DFT results

Q: What does PBEsol give for the point defect Al_Mo× in CsAlMo₂O₈ [P3̄m1] (simulation box of 36 atoms)?
A: The average displacement of first-nearest-neighbor atoms away from the defect site is -0.034 Å and the max. displacement of host atoms is 0.147 Å.

Task: estimate the PBE result for the point defect Na_Ag× (next to 6 Cl) in Ag₂Na₂Cl₃Br [Pmm2] (+2.4% biaxial strain in the (001) plane of the ordered structure, 32-atom supercell).
Answer: average displacement of first-nearest-neighbor atoms away from the defect site 0.022 Å and max. displacement of host atoms 0.076 Å

Task: estimate the PBEsol result for the point defect As_P× in In₄P₂AsSb [Pmm2] (simulation box of 32 atoms).
Answer: average displacement of first-nearest-neighbor atoms away from the defect site 0.067 Å and max. displacement of host atoms 0.072 Å

Task: estimate the PBE result for a neutral Sb-on-Ag antisite (site 3 of 4) in Ag6SnSb [Pmm2] (32-atom cell).
Answer: average displacement of first-nearest-neighbor atoms away from the defect site 0.080 Å and max. displacement of host atoms 0.221 Å

Q: What does PBEsol give for the point defect V_As× in Ga₃AlP₃As [R3m] (simulation box of 32 atoms)?
A: The average displacement of first-nearest-neighbor atoms away from the defect site is -0.194 Å and the max. displacement of host atoms is 0.206 Å.

Task: estimate the PBEsol result for the point defect V_Pt× (site 2 of 2) in Fe₁₂Pt₃Pd [I4/mmm] (simulation box of 32 atoms).
Answer: average displacement of first-nearest-neighbor atoms away from the defect site -0.069 Å and max. displacement of host atoms 0.078 Å

Q: What does PBEsol give for the point defect V_Ba× in rhombohedral BaTiO₃ (simulation box of 35 atoms)?
A: The average displacement of first-nearest-neighbor atoms away from the defect site is 0.041 Å and the max. displacement of host atoms is 0.079 Å.

Task: estimate the PBEsol result for a neutral Cu vacancy (site 6 of 6) in Ag7Cu6Al [Pm] (28-atom cell).
Answer: average displacement of first-nearest-neighbor atoms away from the defect site -0.012 Å and max. displacement of host atoms 0.121 Å

Task: estimate the PBEsol result for a neutral Ge-on-Hf antisite (site 2 of 2) in Hf2GeSiO8 [I-4] (24-atom cell).
Answer: average displacement of first-nearest-neighbor atoms away from the defect site -0.040 Å and max. displacement of host atoms 0.077 Å

Task: estimate the PBE+D3(BJ) result for the point defect V_Se× (site 2 of 2) in 3R-InSe (-0.5% biaxial strain in the (0001) plane, 28-atom supercell).
Answer: average displacement of first-nearest-neighbor atoms away from the defect site -0.332 Å and max. displacement of host atoms 0.380 Å

Task: estimate the PBE+D3(BJ) result for the point defect V_S× (site 4 of 6) in MoWS₃Se [P3m1] (simulation box of 36 atoms).
Answer: average displacement of first-nearest-neighbor atoms away from the defect site -0.004 Å and max. displacement of host atoms 0.067 Å

Q: What does PBEsol give for the point defect V_C× (site 1 of 2) in Si₂CGe [P3m1] (simulation box of 32 atoms)?
A: The average displacement of first-nearest-neighbor atoms away from the defect site is -0.243 Å and the max. displacement of host atoms is 1.153 Å.

Task: estimate the PBE+D3(BJ) result for a neutral Te-on-Hf antisite in HfTe2 [P-3m1] (27-atom cell).
Answer: average displacement of first-nearest-neighbor atoms away from the defect site 0.085 Å and max. displacement of host atoms 0.104 Å

Task: estimate the PBE result for a neutral Sn-on-Se antisite in rock-salt SnSe [Fm-3m] (32-atom cell).
Answer: average displacement of first-nearest-neighbor atoms away from the defect site 0.038 Å and max. displacement of host atoms 0.038 Å

Q: What does PBEsol give for the point defect V_Te× in NaCl-type GaTe (simulation box of 32 atoms)?
A: The average displacement of first-nearest-neighbor atoms away from the defect site is 0.092 Å and the max. displacement of host atoms is 0.092 Å.

Q: What does PBE give for the point defect Fe_Zn× in ZnFe₂O₄ [I4₁/amd] (simulation box of 28 atoms)?
A: The average displacement of first-nearest-neighbor atoms away from the defect site is -0.085 Å and the max. displacement of host atoms is 0.121 Å.